Simulation summary

compound	space group	case	method	remark	result
LaNi	Cmcm	r2SCAN structure, axes a < c < b	HSE06 + Boltzmann transport with a constant relaxation time	the same calculation in r2SCAN missed its lab check on Hall coefficients for a constant mean free path; so anisotropic that a polycrystal's value can lie far from the mean	ordinary low-field Hall coefficient RH for B ∥ a at 295 K (negative for electrons) -2.69 ×10⁻¹⁰ m³/C; 295 K ordinary Hall coeff. (low field, B along b, − for electrons, + for holes) 0.132 ×10⁻¹⁰ m³/C; ordinary Hall coefficient R0 in the low-field limit (T = 295 K, H ∥ c, negative for electrons) -1.06 ×10⁻¹⁰ m³/C; low-field ordinary Hall constant at 295 K, averaged over field directions (positive if hole-like) -1.21 ×10⁻¹⁰ m³/C
epsilon-TiH2	I4/mmm	r2SCAN structure	PBEsol + Boltzmann transport with a constant relaxation time	the same calculation in r2SCAN missed its lab check on Hall coefficients for a constant mean free path	ordinary low-field Hall coefficient RH for B ∥ a at 295 K (negative for electrons) -1.87 ×10⁻¹⁰ m³/C; ordinary Hall coefficient R0 in the low-field limit (T = 295 K, H ∥ c, negative for electrons) -5.60 ×10⁻¹⁰ m³/C; low-field ordinary Hall constant at 295 K, averaged over field directions (positive if hole-like) -3.12 ×10⁻¹⁰ m³/C
cubic PtAg3 intermetallic	Pm-3m, no. 221	crystal structure from r2SCAN	HSE06 + Boltzmann transport with a constant relaxation time	the same calculation in r2SCAN missed its lab check on Hall coefficients for a constant mean free path	ordinary low-field Hall coefficient RH at 295 K (negative for electrons) -1.05 ×10⁻¹⁰ m³/C
L12 Pt3Ga	Pm-3m	r2SCAN structure	PBEsol + Boltzmann transport with a constant mean free path	the same calculation in r2SCAN missed its lab check; the lattice has imaginary phonons at 295 K in one or more functionals	ordinary low-field Hall coefficient RH at 295 K (negative for electrons) 2.01 ×10⁻¹⁰ m³/C
Ni3Sn	Pmmn	r2SCAN structure, axes a < c < b	LAK + Boltzmann transport with a constant mean free path	the same calculation in r2SCAN missed its lab check; the mean Hall coefficient's sign depends on the scattering that is assumed	ordinary low-field Hall coefficient RH for B ∥ a at 295 K (negative for electrons) -0.233 ×10⁻¹⁰ m³/C; 295 K ordinary Hall coeff. (low field, B along b, − for electrons, + for holes) -1.87 ×10⁻¹⁰ m³/C; ordinary Hall coefficient R0 in the low-field limit (T = 295 K, H ∥ c, negative for electrons) 0.679 ×10⁻¹⁰ m³/C; low-field ordinary Hall constant at 295 K, averaged over field directions (positive if hole-like) -0.473 ×10⁻¹⁰ m³/C
orthorhombic CaAuSn intermetallic	Imm2, no. 44	relaxed using the r2SCAN functional, a the shortest axis and c the longest	PBEsol + Boltzmann transport with a constant relaxation time	the same calculation in r2SCAN missed its lab check on Hall coefficients for a constant mean free path; a component's sign depends on the scattering that is assumed; so anisotropic that a polycrystal's value can lie far from the mean	ordinary low-field Hall coefficient RH for B ∥ a at 295 K (negative for electrons) 2.57 ×10⁻¹⁰ m³/C; 295 K ordinary Hall coeff. (low field, B along b, − for electrons, + for holes) 26.9 ×10⁻¹⁰ m³/C; ordinary Hall coefficient R0 in the low-field limit (T = 295 K, H ∥ c, negative for electrons) 1.64 ×10⁻¹⁰ m³/C; low-field ordinary Hall constant at 295 K, averaged over field directions (positive if hole-like) 10.4 ×10⁻¹⁰ m³/C
orthorhombic Ca3Ga5 intermetallic	Cmcm, no. 63	relaxed using the r2SCAN functional, a the shortest axis and c the longest	LAK + Boltzmann transport with a constant relaxation time	the same calculation in r2SCAN missed its lab check on Hall coefficients for a constant mean free path; so anisotropic that a polycrystal's value can lie far from the mean	ordinary low-field Hall coefficient RH for B ∥ a at 295 K (negative for electrons) -4.14 ×10⁻¹⁰ m³/C; 295 K ordinary Hall coeff. (low field, B along b, − for electrons, + for holes) 7.08 ×10⁻¹⁰ m³/C; ordinary Hall coefficient R0 in the low-field limit (T = 295 K, H ∥ c, negative for electrons) 11.0 ×10⁻¹⁰ m³/C; low-field ordinary Hall constant at 295 K, averaged over field directions (positive if hole-like) 4.64 ×10⁻¹⁰ m³/C
tetragonal ZrCd intermetallic	P4/nmm, no. 129	crystal structure from r2SCAN	r2SCAN+SOC + Boltzmann transport with a constant mean free path	the same calculation in r2SCAN missed its lab check; a component's sign depends on the scattering that is assumed	ordinary low-field Hall coefficient RH for B ∥ a at 295 K (negative for electrons) 4.03 ×10⁻¹⁰ m³/C; ordinary Hall coefficient R0 in the low-field limit (T = 295 K, H ∥ c, negative for electrons) -0.189 ×10⁻¹⁰ m³/C; low-field ordinary Hall constant at 295 K, averaged over field directions (positive if hole-like) 2.63 ×10⁻¹⁰ m³/C
Cu9S5	R-3m	r2SCAN structure	LAK + Boltzmann transport with a constant mean free path	the same calculation in r2SCAN missed its lab check; so anisotropic that a polycrystal's value can lie far from the mean	ordinary low-field Hall coefficient RH for B ∥ a at 295 K (negative for electrons) 12.0 ×10⁻¹⁰ m³/C; ordinary Hall coefficient R0 in the low-field limit (T = 295 K, H ∥ c, negative for electrons) 13.8 ×10⁻¹⁰ m³/C; low-field ordinary Hall constant at 295 K, averaged over field directions (positive if hole-like) 12.6 ×10⁻¹⁰ m³/C
CaBe2Ge2-type SrPd2Sb2	-	crystal structure from r2SCAN	PBEsol + Boltzmann transport with a constant relaxation time	the same calculation in r2SCAN missed its lab check on Hall coefficients for a constant mean free path; so anisotropic that a polycrystal's value can lie far from the mean	ordinary low-field Hall coefficient RH for B ∥ a at 295 K (negative for electrons) 5.34 ×10⁻¹⁰ m³/C; ordinary Hall coefficient R0 in the low-field limit (T = 295 K, H ∥ c, negative for electrons) -1.94 ×10⁻¹⁰ m³/C; low-field ordinary Hall constant at 295 K, averaged over field directions (positive if hole-like) 2.91 ×10⁻¹⁰ m³/C
trigonal strontium gallium hydride (SrGa2H2)	P-3m1, no. 164	crystal structure from r2SCAN	r2SCAN+SOC + Boltzmann transport with a constant relaxation time	the same calculation in r2SCAN missed its lab check on Hall coefficients for a constant mean free path; its Fermi surface is small, so slight doping could change this greatly; the mean Hall coefficient's sign depends on the scattering that is assumed	ordinary low-field Hall coefficient RH for B ∥ a at 295 K (negative for electrons) -61.0 ×10⁻¹⁰ m³/C; ordinary Hall coefficient R0 in the low-field limit (T = 295 K, H ∥ c, negative for electrons) 332 ×10⁻¹⁰ m³/C; low-field ordinary Hall constant at 295 K, averaged over field directions (positive if hole-like) 70.0 ×10⁻¹⁰ m³/C
C40 vanadium disilicide	-	crystal structure from r2SCAN	PBEsol + Boltzmann transport with a constant mean free path	the same calculation in r2SCAN missed its lab check	ordinary low-field Hall coefficient RH for B ∥ a at 295 K (negative for electrons) -1.79 ×10⁻¹⁰ m³/C; ordinary Hall coefficient R0 in the low-field limit (T = 295 K, H ∥ c, negative for electrons) -0.399 ×10⁻¹⁰ m³/C; low-field ordinary Hall constant at 295 K, averaged over field directions (positive if hole-like) -1.33 ×10⁻¹⁰ m³/C